compound  space group  system  functional  remark  result
dissociation step *CCCHCHCCC → *CCHCHCC + *C2 on the (110) facet of Mo  -  -  RPBE//rev-vdW-DF2  the saddle has no imaginary mode on a rigid slab  intrinsic activation energy of the surface step, from the adsorbed reactant 1.09 eV
methylated amorphous SiO₂ as a model for SiOCH, with 2.8 Si–CH₃ nm⁻² and 1.4 OH nm⁻²  -  (1-ethyl-1,4-cyclohexadiene)(ethylbenzene)ruthenium adsorbed, surface cell area 1.45 nm²  transition-state theory on optB88-vdW//r²SCAN+rVV10  not checked against measurements; one patch of a glass that a learned potential made; the slab may have a lower form  Arrhenius E_des for intact molecular desorption at 250 °C 1.01 eV; log10 k_des (k_des in s⁻¹) for desorption of the intact molecule at 150 °C 6.4; log10 k_des (k_des in s⁻¹) for desorption of the intact molecule at 250 °C 8.7; log10 k_des (k_des in s⁻¹) for desorption of the intact molecule at 350 °C 10.2; log10 k_des (k_des in s⁻¹) for desorption of the intact molecule at 450 °C 11.3
NiSi(010) surface step CH₃CH(ad) → CH₂CH(ad) + H(ad) (Ni/Si-terminated, cell edges b < a < c)  -  -  RPBE//rev-vdW-DF2  the barrier may be too low, as DFT didn't follow the whole path  intrinsic activation energy of the surface step, from the adsorbed reactant 1.27 eV
amorphous InGaZnO4 of low density (4.75 g/cm³)  -  In atom (neighbours O at 2.03, 2.04, 2.11 and 2.12 Å; nearest metal Ga at 3.39 Å; 3.14 Å from the defect) at interstitial H (charge 0; as H on metal; nearest metals Zn at 1.8 Å, Zn at 1.8 Å, In at 2.7 Å, Ga at 2.9 Å and In at 3.1 Å)  LAK on r²SCAN geometries  a learned potential made the glass; the structure isn't a minimum in HSE06; the isotropic part lacks core polarization; this form is never the stable one in HSE06  a_iso(¹¹⁵In) -58.6 MHz; smallest-magnitude principal value of the ¹¹⁵In hyperfine tensor -58.0 MHz; intermediate-magnitude principal value of the ¹¹⁵In hyperfine tensor -58.5 MHz; ¹¹⁵In A-tensor principal value (largest by absolute value) -59.4 MHz
Si(100)-(2×1), with one H on each dimer atom  -  Hf atom (in C9H17HfN2; bonded to 2 N and 5 C, and to Si of the surface) of the adsorbed product of the step Si-H* + HfCp(NMe2)3 → Si-Hf(C5H5)(NMe2)2* + HNMe2, coverage 0.85 per nm²  r²SCAN on r²SCAN+rVV10 geometries  the product may have lower forms  ground-state Bader charge of Hf 2.11 e; Q_Bader of Hf (final state, incl. core-hole charge) 1.91 e; number of electrons gained by the adsorbate on core-hole formation from Bader analysis, which overestimates the charge transfer 0.45
splitting of C₂H₅* into CH₃* and CH₂* on the Mo₃Si(110) surface with silicon as the outermost layer  -  -  harmonic transition-state theory on RPBE//rev-vdW-DF2  -  log10 of the forward rate constant in s⁻¹ at 200 °C -10.2; log10 of the forward rate constant in s⁻¹ at 300 °C -6.3; log10 of the forward rate constant in s⁻¹ at 400 °C -3.6; log10 of the reverse rate constant in s⁻¹ at 300 °C, per site at unit coverages -4.0
amorphous In-Ga-Zn oxide (In:Ga:Zn = 1:3:6)  -  Zn atom (bonded to 4 O at 1.94 to 2.09 Å), defect-free, quenched sample 2  r²SCAN  such values missed their lab check; a learned potential made the glass  ⁶⁷Zn quadrupolar coupling constant C_Q 37.5 MHz; EFG tensor asymmetry 0.53
polar orthorhombic (Pca21) HfO₂ with Ba on 3.12% of the cation sites and compensating vacancies on 1.56% of the O sites  -  cell and ions relaxed to zero stress, single Hf₃₁BaO₆₃ SQS cell  GGA-PBEsol  not checked against measurements  tr(ε_∞)/3 5.11
amorphous In-Zn mixed oxide with a molar In-to-Zn ratio of 1:3  -  O atom (neighbours Zn at 1.94 Å (which has 4 O), Zn at 2.00 Å (4 O), In at 2.12 Å (6 O), In at 2.15 Å (6 O)), quenched structure 4, no defects, broadening of 1 eV, energy axis shifted so the ZnO peak matches experiment  r²SCAN with a full core hole  not checked against measurements; a learned potential made the glass  O K-edge σ_abs at peak 1 of 2 1.22 Mb; peak absorption cross section at the oxygen K edge (2nd peak out of 2) 1.00 Mb
ClF3 adsorbed on TiN(111), with a full layer of O in the places of the next N  -  coverage 1.08 per nm², intact  r²SCAN+rVV10  an idealized termination; at best metastable, as a reacted form is lower in r2SCAN+rVV10  Q_Bader(adsorbate), net -0.07 e; adsorbate-induced work-function shift, Δφ 0.49 eV
the reaction Ta(CH3O)2(NH)* → Ta(CH3O)2* + NH* on N-terminated ε-TaN(10-11)  -  -  r²SCAN+rVV10//rev-vdW-DF2  the same calculation in rev-vdW-DF2 missed its lab check  intrinsic activation energy of the surface step, from the adsorbed reactant 1.08 eV
amorphous indium gallium zinc oxide with an atomic ratio of In:Ga:Zn = 3:1:1  -  In atom (bonded to 6 O at 2.07 to 2.36 Å), undefected host, quenched structure no. 2  r²SCAN  such values missed their lab check, which had only other elements; a learned potential made the glass  C_Q (e²qQ/h) of ¹¹⁵In 207 MHz; EFG tensor asymmetry 0.57
single Mn atom on freestanding 1T-SnS₂ monolayer with one S vacancy in the top S layer  -  relaxed adsorption geometry, approach from above  r²SCAN+rVV10  this method missed its lab check  Δz from the sheet mid-plane (positive upward) 2.14 angstrom
clean Si-Co-Si trilayer-terminated CoSi₂(111)  -  C atom (bonded to O and W, and to 2 Si and Co of the surface) of intact adsorbed W(CO)6, coverage = 0.91/nm2  r²SCAN on r²SCAN+rVV10 geometries  partly dissociated, with a bond stretched by over 18%; at best metastable, as a reacted form is lower  ground-state Bader charge of C -0.55 e; Q_Bader of C (final state, incl. core-hole charge) -0.94 e; number of electrons gained by the adsorbate on core-hole formation from Bader analysis, which overestimates the charge transfer 0.98
hydroxylated monoclinic ZrO₂(-111) with a bridging OH coverage of 4.5 per nm², in which 4.5 OH per nm² have been replaced by Br  -  reaction OH(surface) + HBr(g) → Br(surface) + H2O(g), 1.33 nm² supercell  HSE06//r²SCAN+rVV10  not checked against measurements  ΔE_r averaged over coverage from 0 to this value -0.37 eV; incremental reaction energy, averaged from 3.0 per nm² up to this coverage -0.02 eV
a-Si₃N₄ slab terminated by NH₂ (4.3 nm⁻²) and NH (4.3 nm⁻²)  -  reaction N-H* + Ru(EtCp)2 → N-Ru(EtCp)* + EtCpH (Ru(EtCp)2 = bis(ethylcyclopentadienyl)ruthenium) at a full inhibitor layer of benzotriazole (bound by benzotriazole + NH2* → C6H4N3* + NH3; 3.4 per nm²), surface cell area 1.16 nm², p = 10 Pa  transition-state theory on optB88-vdW//r²SCAN+rVV10  not checked against measurements; a structure isn't fully relaxed; from a constrained structure, not a true saddle; its edge-sharing tetrahedra may be unusually reactive; one patch of a glass that a learned potential made; the final products' energy is unknown; the slab has a lower form; with estimated vibrations  log₁₀ of the net reaction rate per surface site (s⁻¹) at 150 °C, side reactions ignored -65.5; log₁₀ of the net reaction rate per surface site (s⁻¹) at 250 °C, side reactions ignored -53.2; log₁₀ of the net reaction rate per surface site (s⁻¹) at 350 °C, side reactions ignored -44.9
entrance complex for the MoO₂Cl + CH₃Cl abstraction channel of the gas-phase MoO₂Cl₂ + CH₃ reaction  -  multiplicity: doublet  ωB97X-D3(BJ)  -  d(Mo–Cl) for the bond broken by the reaction 2.26 angstrom; Mayer bond order of the Mo–Cl bond broken in the reaction 0.99; C-Cl internuclear distance for the bond formed in going from reactants to products 3.29 angstrom; Mayer bond index of the C-Cl bond that the reaction creates 0.00
nitrogen-deficient layered hexagonal GaN (no buckling allowed) with Zn at a cation fraction of 6.25% compensated by vacancies at 2.08% of the nitrogen positions  -  cell and ions relaxed to zero stress, single Ga₄₅Zn₃N₄₇ SQS cell  r²SCAN  not checked against measurements  unit-cell parameter a 3.323 angstrom; c lattice parameter 4.702 angstrom
bare tungsten(110)  -  bis(cyclopentadienyl)dihydridomolybdenum adsorbed on a full inhibitor layer of (dimethylamino)trimethylsilane (bound by SiMe3(NMe2) → SiC5H14N* + ½ H2; 2.0 per nm²), surface cell area 1.48 nm²  transition-state theory on optB88-vdW//r²SCAN+rVV10  not checked against measurements; with estimated vibrations  Arrhenius E_des for intact molecular desorption at 250 °C 0.67 eV; log10 k_des (k_des in s⁻¹) for desorption of the intact molecule at 150 °C 9.0; log10 k_des (k_des in s⁻¹) for desorption of the intact molecule at 250 °C 10.6; log10 k_des (k_des in s⁻¹) for desorption of the intact molecule at 350 °C 11.6
a-HfO₂  -  one Ar atom  PBE0-D3(BJ) on r²SCAN+rVV10 geometries  not checked against measurements; a learned potential made the glass; in some cells a lower path may be missing  5-cell median of the bottleneck energy on the easiest permeation path through the glass, relative to the permeant in vacuum 5.35 eV; activation energy for diffusion, from the most stable site to the top of the easiest path through the glass (median of 5 cells) 3.51 eV
interstitial O in the subsurface of Al-terminated Al₃Ta(110)  -  weakest-bound O at 10.0 atoms/nm² (7/cell), most stable subsurface site at depth ≤ 2.15 Å, others still adsorbed  RPBE on rescaled rev-vdW-DF2 geometries  the same calculation in rev-vdW-DF2 missed its lab check on pure metals; metastable, as a structure with another adatom moved lies over 1 eV lower; reference state: metastable, as a structure with one of the layer's atoms under the surface lies lower  E_rel with respect to O_ads 0.17 eV
Al  Fm-3m, no. 225  Cr solute atom at an Al lattice site, coherent TB on (111),  r²SCAN  this method missed its lab check; the reference site may not be converged  Δγ per 1% of sites (dilute random solution estimate) 4.9 mJ/m²
interstitial N inside the layer in free-standing monolayer ZrNCl (β)  -  -  r²SCAN+rVV10  one charge is never the lowest in HSE06 (negative U); such values missed their lab check  charge-state transition level (0/+1) referenced to the VBM 0.85 eV; charge-state transition level (0/+1) under the CBM 1.34 eV; absolute (+1/0) transition level (vacuum level = 0) -6.09 eV; charge-state transition level (−1/0) referenced to the VBM 1.07 eV; charge-state transition level (−1/0) under the CBM 1.12 eV; absolute (0/-1) transition level (vacuum level = 0) -5.88 eV
amorphous In-Ga mixed oxide with a molar In-to-Ga ratio of 1:1  -  In atom (neighbours O at 2.06, 2.11, 2.14, 2.23, 2.29 and 2.40 Å; nearest metal Ga at 2.99 Å; 5.51 Å from the defect) at an O vacancy (charge +1; the missing O was bonded to 2 In and 1 Ga; nearest metals In at 2.0 Å, Ga at 3.1 Å, In at 3.1 Å, Ga at 3.2 Å and Ga at 3.2 Å)  LAK on r²SCAN geometries  a learned potential made the glass; this form is never the stable one in HSE06  s-like net spin within the atom's PAW radius 0.001 electrons; p-electron spin moment of the atom within its PAW sphere 0.001 electrons; local d spin magnetization in the PAW sphere 0.001 electrons